First-principles data

r²SCAN molecular dynamics run on TiN(100) with O on N sites, 5.6 per nm², starting from the bare surface, recoil ejection of TiO2 from the surface, 17.42 eV outward normal kick, whole TiO2 moiety with shared ligands, anchored by 3 Ti-N and 8 O-Ti bonds, Ti 0.27 Å below the highest atom, 0.71 nm² cell, 0 K, 1 trajectory finished: magnetic moment enclosed by the atom-centred spheres of the TiO2 at a simulation time of 79.86 fs = 0.81 μ_B, magnetic moment enclosed by the atom-centred spheres of the TiO2 at a simulation time of 99.89 fs = 0.07 μ_B, magnetic moment enclosed by the atom-centred spheres of the TiO2 at a simulation time of 122.47 fs = 0.26 μ_B